| Crystal | Symmetry | System | Theory | Remark | Result |
|---|---|---|---|---|---|
| In3AlN4 | Cm | interstitial Al | DFT-r2SCAN | may include the filling of a band | voltage on addition of one Al atom -0.78 V |
| Ga2SiTe | I-42d, tetragonal | Al_i | r²SCAN+rVV10 | with one Ga atom pushed out of its site, may include the filling of a band | voltage on addition of one Al atom -0.78 V |
| indium molybdenum oxide (In2Mo3O12) | Pbcn, orthorhombic | Al_i | DFT-r2SCAN | - | voltage on addition of one Al atom 0.38 V; partial atomic volume of a single added Al atom 2.7 Å³; M_tot(host cell + one Al atom) − M_tot(host cell) 1 μB |
| nickel boride (Ni3B) | Pnma, orthorhombic | Al_i | DFT-r2SCAN | with one B atom pushed out of its site | voltage on addition of one Al atom -0.40 V; partial atomic volume of a single added Al atom 16.3 Å³ |
| intermetallic Re2RhPt8 | C2/m, monoclinic | Al_i | DFT-r2SCAN | - | voltage on addition of one Al atom -0.51 V; partial atomic volume of a single added Al atom 24.0 Å³; M_tot(host cell + one Al atom) − M_tot(host cell) 0.00 μB |